Task: estimate the r2SCAN result for Cu1 Ge4 La2 Ni3 [P4̄m2, No. 115] (remark: metallic, and in good metals electrons carry most of the heat).
Answer: Pugh's ratio B/G 2.00, speed of longitudinal sound waves 5.01 km/s, transverse acoustic velocity 2.74 km/s, mean sound velocity vm 3.06 km/s, Debye temperature 352 K and amorphous limit of the lattice thermal conductivity 0.87 W/m·K

Q: What does r2SCAN give for O2 Zr3 [R3̄c, No. 167] (remark: metallic, and in good metals electrons carry most of the heat)?
A: The Pugh's ratio B/G is 1.73, the speed of longitudinal sound waves is 6.88 km/s, the transverse acoustic velocity is 3.93 km/s, the mean sound velocity vm is 4.37 km/s, the Debye temperature is 535 K and the amorphous limit of the lattice thermal conductivity is 1.4 W/m·K.

Task: estimate the r2SCAN result for Cu3 Ni4 V1 [I4/mmm, No. 139] (remark: metallic, and in good metals electrons carry most of the heat).
Answer: Pugh's ratio B/G 2.58, speed of longitudinal sound waves 5.86 km/s, transverse acoustic velocity 2.96 km/s, mean sound velocity vm 3.32 km/s, Debye temperature 444 K and amorphous limit of the lattice thermal conductivity 1.3 W/m·K

Q: What does r2SCAN+rVV10 give for Br2 Cl6 I3 Sb1 [P1̄, No. 2]?
A: The Pugh's ratio B/G is 1.87, the speed of longitudinal sound waves is 2.25 km/s, the transverse acoustic velocity is 1.26 km/s, the mean sound velocity vm is 1.40 km/s, the Debye temperature is 130 K and the amorphous limit of the lattice thermal conductivity is 0.26 W/m·K.

Q: What does r2SCAN give for ordered In₀.₅Ga₀.₅ [P2₁/m, No. 11] (remark: metallic, and in good metals electrons carry most of the heat)?
A: The Pugh's ratio B/G is 4.00, the speed of longitudinal sound waves is 3.09 km/s, the transverse acoustic velocity is 1.34 km/s, the mean sound velocity vm is 1.51 km/s, the Debye temperature is 160 K and the amorphous limit of the lattice thermal conductivity is 0.40 W/m·K.

Q: What does r2SCAN+U give for Ni2 O24 P6 V3 W1 [P1, No. 1]?
A: The Pugh's ratio B/G is 2.76, the speed of longitudinal sound waves is 7.45 km/s, the transverse acoustic velocity is 3.68 km/s, the mean sound velocity vm is 4.13 km/s, the Debye temperature is 536 K and the amorphous limit of the lattice thermal conductivity is 1.6 W/m·K.

Task: estimate the r2SCAN result for Ba3Mg2Al7 [R-3m] (remark: metallic, and in good metals electrons carry most of the heat).
Answer: Pugh's ratio B/G 1.27, speed of longitudinal sound waves 5.06 km/s, transverse acoustic velocity 3.14 km/s, mean sound velocity vm 3.46 km/s, Debye temperature 353 K and amorphous limit of the lattice thermal conductivity 0.74 W/m·K

Task: estimate the r2SCAN result for Ag2 Mg1 Pt5 [I4/mmm, No. 139] (remark: metallic, and in good metals electrons carry most of the heat).
Answer: Pugh's ratio B/G 3.18, speed of longitudinal sound waves 4.04 km/s, transverse acoustic velocity 1.90 km/s, mean sound velocity vm 2.14 km/s, Debye temperature 255 K and amorphous limit of the lattice thermal conductivity 0.70 W/m·K